Simulation summary

SiO2(101) (α-cristobalite, single SiOH: 4.9 nm⁻²), O atom (in Cl3HHfLaO2; bonded to Hf and La) of the adsorbed product of the step La-O-H* + HfCl4 → La-O-HfCl3* + HCl (earlier: LaCp3 binds at O-H and loses Cp as CpH, then H2O replaces the grafted group's Cp with OH, releasing CpH (twice)), θ = 0.61 nm⁻²
functional: PBEsol ΔSCF on r2SCAN+rVV10 geometries
remark: its lab check passed, but had no case like this; the product may have lower forms
O 1s core-electron binding energy (CEBE) from the adsorbate-free substrate's vacuum level on a scale anchored to one measured line: 535.55 eV
O 1s relative binding energy (substrate line set to zero): -2.40 eV